At the r2SCAN on r2SCAN+rVV10 geometries level, a C atom (in C9H17HfN2O3; bonded to H, O and 2 C; one of 2 alike) of the adsorbed product of the step O-Hf(C5H5)(NMe2)2* + O3 → O-Hf(NMe2)2(C5H5O3)* (earlier: HfCp(NMe2)3 binds at O-H and loses NMe2 as HNMe2) on α-cristobalite SiO2(101) with 4.9 Q³ silanols/nm² (coverage 0.61 per nm²) (remark: the product may have lower forms) shows a ground-state Bader charge of C of 0.43 e, a Q_Bader of C (final state, incl. core-hole charge) of -0.55 e, a number of electrons gained by the adsorbate on core-hole formation from Bader analysis, which overestimates the charge transfer of 0.09 and a range (max − min) of C 1s shifts over like atoms in the initial-state approximation of 0.13 eV.